monoclinic In₃Sn (space group C2/m, #12)
functional: G0W0 from r2SCAN
G0W0 electron lifetime at 2 eV: 12.1 fs
G0W0 electron inelastic mean free path at 2 eV: 15.7 nm
G0W0 electron inelastic mean free path at 5 eV: 3.15 nm
inelastic lifetime τ of 2 eV holes in the G0W0 approximation: 10.5 fs
G0W0 hole inelastic mean free path at 2 eV: 12.3 nm

rock-salt TiC (space group Fm3̄m, #225)
functional: G0W0 from r2SCAN
G0W0 electron lifetime at 2 eV: 19.5 fs
G0W0 electron inelastic mean free path at 2 eV: 10.9 nm
G0W0 electron inelastic mean free path at 5 eV: 2.2 nm
inelastic lifetime τ of 2 eV holes in the G0W0 approximation: 16.9 fs
G0W0 hole inelastic mean free path at 2 eV: 9.9 nm

orthorhombic TaBe (space group Cmcm, #63)
functional: G0W0 from r2SCAN
G0W0 electron lifetime at 2 eV: 5.9 fs
G0W0 electron inelastic mean free path at 2 eV: 3.8 nm
G0W0 electron inelastic mean free path at 5 eV: 0.8 nm
inelastic lifetime τ of 2 eV holes in the G0W0 approximation: 2.3 fs
G0W0 hole inelastic mean free path at 2 eV: 0.9 nm

rhombohedral Sc₂SbS (space group R3̄m, #166)
functional: G0W0 from r2SCAN
G0W0 electron lifetime at 2 eV: 3.3 fs
G0W0 electron inelastic mean free path at 2 eV: 0.73 nm
G0W0 electron inelastic mean free path at 5 eV: 0.6 nm
inelastic lifetime τ of 2 eV holes in the G0W0 approximation: 9.3 fs
G0W0 hole inelastic mean free path at 2 eV: 5.8 nm

H-phase Ti₂AlN
functional: G0W0 from r2SCAN
G0W0 electron lifetime at 2 eV: 5.3 fs
G0W0 electron inelastic mean free path at 2 eV: 1.4 nm
G0W0 electron inelastic mean free path at 5 eV: 0.5 nm
inelastic lifetime τ of 2 eV holes in the G0W0 approximation: 5.3 fs
G0W0 hole inelastic mean free path at 2 eV: 1.81 nm

LiSb2Te4 (space group R-3m)
functional: G0W0 from r2SCAN
G0W0 electron lifetime at 2 eV: 11.5 fs
G0W0 electron inelastic mean free path at 2 eV: 4.4 nm
G0W0 electron inelastic mean free path at 5 eV: 2.76 nm
inelastic lifetime τ of 2 eV holes in the G0W0 approximation: 3.2 fs
G0W0 hole inelastic mean free path at 2 eV: 1.7 nm

tetragonal LiZrSb (space group P4/nmm, #129)
functional: G0W0 from r2SCAN
G0W0 electron lifetime at 2 eV: 4.6 fs
G0W0 electron inelastic mean free path at 2 eV: 1.7 nm
G0W0 electron inelastic mean free path at 5 eV: 0.8 nm
inelastic lifetime τ of 2 eV holes in the G0W0 approximation: 9.4 fs
G0W0 hole inelastic mean free path at 2 eV: 3.9 nm

In3Te2Se2 (space group C2/m)
functional: G0W0 from r2SCAN
G0W0 electron lifetime at 2 eV: 5.5 fs
G0W0 electron inelastic mean free path at 2 eV: 2.3 nm
G0W0 electron inelastic mean free path at 5 eV: 1.71 nm
inelastic lifetime τ of 2 eV holes in the G0W0 approximation: 7.3 fs
G0W0 hole inelastic mean free path at 2 eV: 3.5 nm